Calculated properties

hybrid DFT (HSE06) gives a (1 0 0) slab of Sr$_2$Ag$_2$In intermetallic (C2/c) (5.1 Å thin film) a work function φ of 2.4 eV.
HSE12s gives a film, in (101) orientation, of FePt$_4$Pd intermetallic (approx. thickness 11 Å, Ni instead of the outermost Pt) (remark: doubtful) a work function φ of 4.2 eV.